crystal & space group & case & theory & remark & result \\
\hline
AuPd3 & I4/mmm & - & BEEF-vdW & - & average volume per atom 16.4 A^3/atom \\
cubic KPN2 & No. 227 & - & MACE-MPA-0 (machine-learned potential) & - & isotropic shear modulus μ (Hill approximation) 93.05 GPa; polycrystalline Young's modulus (Hill) 231.9 GPa; elastic tensor component C$_{11}$ 214.6 GPa; elastic tensor component C$_{12}$ 121.3 GPa; elastic tensor component C$_{44}$ 147.4 GPa; Poisson's ratio (Hill) 0.246 \\
Mn$_2$FeIn & F$\bar{4}$3m, cubic & on the lattice of Mn2FeAl & DFT-r2SCAN & - & magnetic moment per atom 2.20 μ_B/atom \\
Mg$_2$Zn$_4$SeS$_4$Te & P3, trigonal & - & DFT-r2SCAN & - & average volume per atom 22.5 A^3/atom \\
CaMo$_2$O$_5$ & P2$_1$/m, monoclinic & +3% biaxial strain in the (100) plane & PET-MAD-S 1.6 (machine-learned potential) & - & average volume per atom 13.3 A^3/atom \\
SnHfSiGeO7 & P1 & -2.4% uniaxial strain along [001] & DFT-r2SCAN & - & E$_{strained}$ − E$_{unstrained}$ 2.397 meV/atom; uniaxial stress (tension positive) -2.404 GPa \\
ZnAl$_2$Se$_3$Te & P1, triclinic & - & DFT-HSE06 & - & computed band gap E$_g$ 2.77 eV \\
HfTa$_2$AlC$_4$ & Pmmm, orthorhombic & - & DFT-PBEsol & - & ρ(300 K) 19.4 uOhm cm \\
InSc & P4/mmm, tetragonal & - & WC & doubtful & average electron speed at the Fermi level 2.925 10⁵ m/s \\
LiSc2NbO6 & R3 & +3% biaxial strain in the (0001) plane & PBEsol0+SOC & - & computed min. direct gap 6.119 eV; E$_{strained}$ − E$_{unstrained}$ 20.68 meV/atom; ⟨σ$_∥$⟩ (tension positive) 9.493 GPa \\
Fr$_2$Na$_3$I$_2$Cl$_3$ & Cm, monoclinic & - & HLE17 & - & m$_e$* 0.41 m0 \\
NaZn2AlTe4 & I-42m & - & DFT-r2SCAN & without LO-TO splitting & highest optical phonon frequency at Γ 312 1/cm \\